| crystal | symmetry | method | remark | result |
|---|---|---|---|---|
| BiHfNbO<sub>6</sub> | P4<sub>2</sub>nm | r2SCAN | - | calculated logarithmic volume derivative of the minimum direct bandgap 1.65 eV; bulk modulus −V(∂P/∂V) 185 GPa |
| TmMoO<sub>4</sub>Cl | C2/m | r2SCAN | 4f levels left out | calculated logarithmic volume derivative of the minimum direct bandgap -0.69 eV; bulk modulus −V(∂P/∂V) 82.8 GPa |
| ZnAlPS | R3m | r2SCAN | - | calculated logarithmic volume derivative of the minimum direct bandgap -3.61 eV; bulk modulus −V(∂P/∂V) 83.1 GPa |
| CaMgGe | P4/nmm | r2SCAN | - | calculated logarithmic volume derivative of the minimum direct bandgap 0.73 eV; bulk modulus −V(∂P/∂V) 50.0 GPa |
| MnTi<sub>2</sub>GeO<sub>6</sub> | R3 | r2SCAN+U | - | calculated logarithmic volume derivative of the minimum direct bandgap -0.29 eV; logarithmic derivative of the magnetic moment with respect to volume 0.05; bulk modulus −V(∂P/∂V) 92.4 GPa |
| Zn<sub>3</sub>Ta<sub>2</sub>O<sub>8</sub> | C2/c | r2SCAN | - | calculated logarithmic volume derivative of the minimum direct bandgap -4.40 eV; bulk modulus −V(∂P/∂V) 129 GPa |
| LaAg<sub>5</sub>S<sub>4</sub> | C2/m | r2SCAN | - | calculated logarithmic volume derivative of the minimum direct bandgap 1.38 eV; bulk modulus −V(∂P/∂V) 53.8 GPa |
| Cu4O(AsO4)2 | P-1 | r2SCAN | - | calculated logarithmic volume derivative of the minimum direct bandgap 1.36 eV; logarithmic derivative of the magnetic moment with respect to volume 0.07; bulk modulus −V(∂P/∂V) 65.7 GPa |